## La₄SbAs₂Te [P2/m, #10], selenium-on-tellurium substitution (Se_Te), substituted fraction x = 1/4
SCAN+rVV10 results
average DOS within approximately ±0.4 eV of the Fermi level: 0.300 states/eV per atom

## Mn₂₃C₆ [Fm3̄m, #225], copper-on-manganese substitution (Cu_Mn) (12-fold site), substituted fraction x = 1/23
r²SCAN results
remark: doubtful
average DOS within approximately ±0.4 eV of the Fermi level: 0.731 states/eV per atom
spin polarization around the Fermi energy: 18.94 %
total magnetic moment per cell: 22.05 μ_B
maximum atom-resolved spin moment: 3.479 μ_B

## ordered Zr₀.₅Ti₀.₅As [R3m, #160]
r²SCAN results
average DOS within approximately ±0.4 eV of the Fermi level: 0.381 states/eV per atom

## Hf3PtSe8 [P-3m1], neutral Hf interstitial, 36-atom cell
rVV10 results
average DOS within approximately ±0.4 eV of the Fermi level: 0.276 states/eV per atom

## MgZr₂Sn [I4/mmm, #139], neutral zirconium-on-magnesium antisite defect (Zr_Mg), 36-atom simulation cell
r2SCAN+SOC results
average DOS within approximately ±0.4 eV of the Fermi level: 0.633 states/eV per atom

## TaMoS₂Te₂ [Pm, #6], neutral molybdenum self-interstitial (Moᵢ), 24-atom simulation cell
HSE06 results
remark: doubtful: the cells may differ in a second way, such as a distortion that only some of them made, so their differences needn't come from the stated change
average DOS within approximately ±0.4 eV of the Fermi level: 0.287 states/eV per atom

## V₄AuCuC₂ [P6̄m2, #187]
r²SCAN results
average DOS within approximately ±0.4 eV of the Fermi level: 0.648 states/eV per atom

## Ti3Se4 [P63/m], Hf substituting for Ti, 1 in 12
PBEsol results
remark: doubtful: the average over energy may be far from the value at the Fermi level itself, and can even change the other way
average DOS within approximately ±0.4 eV of the Fermi level: 0.552 states/eV per atom

## In₂Sn₂BiSb [P4̄m2, #115]
PBEsol results
remark: doubtful
average DOS within approximately ±0.4 eV of the Fermi level: 0.325 states/eV per atom

## Ba₂ScPd₄Sb₃ [P4̄m2, #115], neutral barium vacancy (V_Ba), 30-atom simulation cell
HSE06 results
average DOS within approximately ±0.4 eV of the Fermi level: 0.439 states/eV per atom

## Mg₂FeO₄ [I4₁/amd, #141], manganese-on-magnesium substitution (Mn_Mg), substituted fraction x = 1/8
r²SCAN results
average DOS within approximately ±0.4 eV of the Fermi level: 0.286 states/eV per atom
spin polarization around the Fermi energy: 99.96 %
total magnetic moment per cell: 21 μ_B
maximum atom-resolved spin moment: 3.712 μ_B

## delta-Pd₂Al₃, iron-on-aluminum substitution (Fe_Al) (11-fold site), substituted fraction x = 1/18
PBEsol results
average DOS within approximately ±0.4 eV of the Fermi level: 0.346 states/eV per atom
spin polarization around the Fermi energy: -20.33 %
total magnetic moment per cell: 3.361 μ_B
maximum atom-resolved spin moment: 3.046 μ_B

## Sc₅SbSe₄ [C2/m, #12], chlorine-on-selenium substitution (Cl_Se) (site 1 of 2), substituted fraction x = 1/12
r2SCAN+D3(BJ)+SOC results
average DOS within approximately ±0.4 eV of the Fermi level: 0.579 states/eV per atom

## Ru₃Ir₂Co [P3̄m1, #164], platinum-on-iridium substitution (Pt_Ir), 5.56% Pt doping
r²SCAN results
average DOS within approximately ±0.4 eV of the Fermi level: 0.973 states/eV per atom
spin polarization around the Fermi energy: -7.29 %
maximum atom-resolved spin moment: 1.999 μ_B

## Pd₅Bi₂ [P1̄, #2]
r2SCAN+D3(BJ)-ATM results
average DOS within approximately ±0.4 eV of the Fermi level: 0.464 states/eV per atom

## Hf₂BTe [R3̄m, #166], neutral boron vacancy (V_B), 28-atom simulation cell
r2SCAN+SOC results
average DOS within approximately ±0.4 eV of the Fermi level: 0.384 states/eV per atom

## HfIr6Ga5 [Immm]
HISS results
average DOS within approximately ±0.4 eV of the Fermi level: 0.219 states/eV per atom

## MgAg₅Ga₆ [C2/m, #12]
r2SCAN+SOC results
average DOS within approximately ±0.4 eV of the Fermi level: 0.318 states/eV per atom

## Sc₂AsS [R3̄m, #166]
HSE06 results
average DOS within approximately ±0.4 eV of the Fermi level: 0.320 states/eV per atom

## Ti₂GaC MAX phase [P6₃/mmc, #194]
vdW-DF3-opt1 results
average DOS within approximately ±0.4 eV of the Fermi level: 0.396 states/eV per atom

## Os2B3 [P63/mmc], Mo substituting for Os, 1 in 16
r²SCAN results
average DOS within approximately ±0.4 eV of the Fermi level: 0.169 states/eV per atom

## TiNiSi4 [C2/m]
r²SCAN results
average DOS within approximately ±0.4 eV of the Fermi level: 0.299 states/eV per atom

## Al₄Zr₂C₅ [R3̄m, #166]
r²SCAN results
average DOS within approximately ±0.4 eV of the Fermi level: 0.151 states/eV per atom

## Ni3Sn [P63/mmc], Ga substituting for Sn, 1 in 6
HSE06 results
average DOS within approximately ±0.4 eV of the Fermi level: 0.408 states/eV per atom